Calculations on Hf2CrCN2 (I4mm) with DFT-PBEsol yield a lattice constant a of 3.155 Å, a lattice constant c of 13.15 Å, a density of 11.39 g/cm³, a mean distance to the nearest neighbour of 2.112 Å and a mean distance from Cr to its 6 nearest neighbours of 2.197 Å.